Simulation summary

| Compound | Symmetry | Case | Functional | Remark | Result |
|---|---|---|---|---|---|
| isolated slab with 6 metal-atom layers built from bulk ferroelectric Pca21 ZrO₂ in the (100) orientation | - | c as the polar axis, 1 surface oxygen exchanged one-for-one for NH on each side per 26 Å² cell | PBEsol on r2SCAN+rVV10 geometries | not checked against measurements | surface energy (mean of both faces, relative to the crystal and free NH3 and H2O at 0 K) 2.1 J/m²; energy relative to the bulk monoclinic (P21/c) phase and free NH3 and H2O at 0 K 617.0 meV per cation; energy of the crystal that it was cut from relative to the bulk monoclinic (P21/c) phase 52.3 meV per cation; energy change from the bare film (per O replaced by NH, taking up NH3 and giving off H2O, negative if favorable) 1.048 eV |
| a free-standing (111) film of 3 cation layers cut from non-polar orthorhombic (Pbcn) Hf0.5Zr0.5O2 | - | indexed on a 4.9 × 5.7 × 5.2 Å cell, Hf and Zr in alternate planes, bare | HSE06 on r2SCAN+rVV10 geometries | not checked against measurements; it may have no barrier to the lower form; only metastable | surface energy (mean of both faces) 1.3 J/m²; energy relative to the bulk monoclinic (P21/c) phase 725.6 meV per cation; magnitude of the difference between its faces' vacuum levels 0.10 eV |
| free-standing (011) slab of monoclinic (P21/c) HfO₂ with 8 cation layers | - | relaxed in-plane lattice parameters, as-cut surface areas, clean surfaces | one-shot HSE06 on r2SCAN+rVV10 orbitals and geometries | not checked against measurements | surface energy (mean of both faces) 1.6 J/m²; energy relative to the bulk monoclinic (P21/c) phase 461.8 meV per cation |
| I41/amd TiO₂ (anatase) as a freestanding (112) slab 6 cation layers thick | - | HF adsorbed on both faces, 1 per 29 Å² on each | HSE06 on r2SCAN+rVV10 geometries | not checked against measurements | surface energy (mean of both faces, relative to the crystal and free HF at 0 K) 0.1 J/m²; energy change from the bare film (per HF taken up, negative if favorable) -1.445 eV |
| free-standing (110) film of 10 cation layers cut from zinc blende (F-43m) AlN | - | indexed with a = 4.4 Å, b = 4.4 Å, c = 4.4 Å, no adsorbates | PBEsol on r2SCAN+rVV10 geometries | not checked against measurements | surface energy (mean of both faces) 2.5 J/m²; energy relative to the bulk wurtzite (P63mc) phase 457.8 meV per cation; energy of the crystal that it was cut from relative to the bulk wurtzite (P63mc) phase 44.7 meV per cation; magnitude of the difference between its faces' vacuum levels 0.00 eV |
| IrAl | Pm-3m | (111) surface, outer planes as cut: Ir/Al/Ir/Al at depths of 0.0/0.9/1.7/2.6 Å | RPBE//rev-vdW-DF2 | not checked against measurements | surface energy (at mid-range chemical potentials) 2.5 J/m² |